First-principles data

| Crystal | Case | Theory | Radial distance R of the 4 nearest N atoms from Fe [Å] | Fe–N distance (5th to 6th nearest N atoms) [Å] |
|---|---|---|---|---|
| β-silicon nitride | Fe interstitial, charge +2, 4 unpaired electrons | r²SCAN | 2.38 | 2.40 |